r2SCAN+rVV10 predicts that the (103) surface of MgGa2Te4 [I-4] has a surface energy of 0.52 J m⁻².
r2SCAN+rVV10 gives Rh3Cr2 [I4/mmm, #139] a modulus of rigidity (G) of 123 GPa and a Young's modulus (Y) of 309 GPa.